Calculated properties

formula, case, theory, remark, electronic energy of the fourth transition state relative to the separated reactants (Si-N breaks and H transfer) [kJ/mol]
attack of NH2OH through O that cleaves the Si-N bond of Si(NH2)2(OH)-NHSiH3 (cluster model of Si3N4) in water, "3 additional explicit water molecules, 1 M etchant, associative mechanism", ωB97M-V/SMD//B3LYP-D4, "this method missed its lab check; no saddle was found, so a constrained structure stands in for it", -12.6